Calculations on tricadmium tellurate (Cd₃TeO₆) [P2₁/c] with r²SCAN+rVV10 yield a net magnetic moment μ of 0.00 μ_B/atom.